DFT results

## orthorhombic SiAsS [Pnma]
r2SCAN meta-GGA results
net spin moment: 0.00 μ_B/atom

## tetragonal AgI [P4/nmm]
r²SCAN+rVV10 results
net spin moment: 0.00 μ_B/atom

## AlSb(BO3)2 [C2]
rev-vdW-DF2 results
net spin moment: 0.00 μ_B/atom

## trigonal Rh2WO6 [P321]
r²SCAN+U results
net spin moment: 0.00 μ_B/atom